DFT results

AlGaN3Sc (space group I4mm) | PET-MAD-S 1.6 (machine-learned potential) | elastic constant C44 195.1 GPa | Poisson's ratio (Hill average) 0.210 | longitudinal speed of sound in a polycrystal 9.164 km/s | transverse speed of sound in a polycrystal 5.550 km/s | elastic Debye temperature 855.5 K